Pt2Sr3BaI2 (Pm) by PBEsol → mean bond length at the Sr site for 4-fold coordination 3.187 angstrom, mean bond length at the Ba site for 4-fold coordination 3.211 angstrom